r2SCAN gives monoclinic Zn$_{5}$Au$_{2}$Ti$_{4}$ (P2/m) an average volume of titanium atoms by Bader partitioning of 12.1 Å³, an average volume of gold atoms by Bader partitioning of 21.3 Å³ and an average volume of zinc atoms by Bader partitioning of 17.0 Å³.